amorphous In-Ga oxide (In:Ga = 2:1), In atom (with a share of the trapped electrons; neighbours O at 2.07, 2.16, 2.33 and 2.63 Å; nearest metal In at 2.94 Å; 2.13 Å from the defect) at interstitial H (charge -1; as a hydroxyl; nearest metals In at 2.1 Å, In at 2.4 Å, In at 2.4 Å, In at 2.7 Å and In at 2.8 Å) / r2SCAN meta-GGA (remark: such values missed their lab check, which had only other elements; a learned potential made the glass; the structure isn't a minimum in HSE06; it may ionize in a larger cell; metals trap two of the electrons, and in HSE06 such forms are almost never as stable as charge +1; the sign means little, as η is near 1) / ¹¹⁵In NQCC (C_Q): 309 MHz / η_Q: 0.85